Computed values

HfOsP (space group P-62m)
functional: DFT (r2SCAN)
ρλ along the worst axis: 30.8 ×10⁻¹⁶ Ω m²

SrMg2VF8 (space group Cmmm)
functional: r2SCAN+U
saturation magnetisation μ_0M_s: 0.22 T